Simulation summary

| Crystal | Case | Method | Remark | Result |
|---|---|---|---|---|
| hydroxylated monoclinic HfO2(-111), with 2.3 terminal OH and 2.3 bridging OH per nm² | Br atom (bonded to Si, and to 2 Hf of the surface) of intact adsorbed SiBr4, coverage 0.76 per nm² | HSE06 ΔSCF on r²SCAN+rVV10 geometries | its lab check passed, but had no case like this; partly dissociated, with a bond stretched by over 18%; at best metastable, as a reacted form is lower | Br 3d5/2 core ionization energy (relative to the vacuum level of the surface with no adsorbate, calibrated using one experimental peak) 73.74 eV |
| adsorbate-free Rh(111) | Br atom (bonded to Ti, and to 3 Rh of the surface) of intact adsorbed TiBr4, at a coverage of 1.01/nm² | PBEsol ΔSCF on r²SCAN+rVV10 geometries | its lab check passed, but had no case like this; partly dissociated, with a bond stretched by over 18% | Br 3d5/2 core-level binding energy relative to EF (calibrated against one experimental peak) 69.04 eV |
| CoSi₂(111) without adsorbates, its outer trilayer consisting of one Co plane between two Si planes | Br atom (in Br3Ti; bonded to Ti, and to Si of the surface; one of 2 alike) of reacted TiBr4 (split into Br3Ti (on Co and Si) and Br (on Co and Si)), at a coverage of 0.91/nm² | RPBE ΔSCF on r²SCAN+rVV10 geometries | its lab check passed, but had no case like this; other products may be lower | Br 3d5/2 core-level binding energy relative to EF (calibrated against one experimental peak) 68.87 eV |
| bare α-Al₂O₃ (0001) substrate | Br atom (bonded to Ti) of intact adsorbed TiBr4, at a coverage of 0.73/nm² | HSE06 ΔSCF on r²SCAN+rVV10 geometries | its lab check passed, but had no case like this; partly dissociated, with a bond stretched by over 18% | Br 3d5/2 core ionization energy (relative to the vacuum level of the surface with no adsorbate, calibrated using one experimental peak) 73.67 eV |